formula & symmetry & case & method & remark & result \\
\hline
monoclinic SrAl$_2$O$_4$ & - & (100)-plane biaxial strain: -1% & PBEsol & doubtful & m$_h$* (harmonic average over directions) 5.222 mₑ \\
SnGeO$_4$ & No. 8 & - & PBEsol & doubtful: two programs disagree under PBEsol & m$_h$* (harmonic average over directions) 6.614 mₑ \\
Al$_5$Ga$_3$N$_8$ & No. 21 & uniaxial [100] strain of -0.75% & mBJ & doubtful & m$_h$* (harmonic average over directions) 0.628 mₑ \\
Al3GaSe6 & Cm & - & r2SCAN & - & m$_h$* (harmonic average over directions) 0.570 mₑ \\
MgAuCl$_3$ & No. 148 & - & MGGAC & doubtful & m$_h$* (harmonic average over directions) 4.228 mₑ \\
Zr4N4AtI3 & P-1 & - & SOGGA & - & m$_h$* (harmonic average over directions) 0.356 mₑ \\
CsCrTe$_2$ & No. 160 & (0001)-plane biaxial strain: -0.5% & r2SCAN & - & m$_h$* (harmonic average over directions) 0.681 mₑ; largest local spin magnetic moment μ$_{spin}$ 3.392 μB; strain energy 0.389 meV/atom; average of the two in-plane principal stresses (tension taken as positive) -0.353 GPa \\
CO$_2$ & No. 136 & at a pressure of 1 GPa & TASK & doubtful & m$_h$* (harmonic average over directions) 2.869 mₑ \\
C$_{13}$H$_{10}$N$_4$O$_5$ & No. 5 & at a pressure of 2 GPa & rVV10 & doubtful & m$_h$* (harmonic average over directions) 2.527 mₑ \\
C$_{10}$H$_6$Cl$_2$N$_2$S$_2$ & No. 2 & at a pressure of 3 GPa & r²SCAN+D3(BJ) & - & m$_h$* (harmonic average over directions) 3.504 mₑ \\
CaZn5O6 & P3m1 & - & PBEsol & - & m$_h$* (harmonic average over directions) 0.784 mₑ \\
Al5P2AsSb2 & Imm2 & - & r2SCAN & - & m$_h$* (harmonic average over directions) 0.268 mₑ \\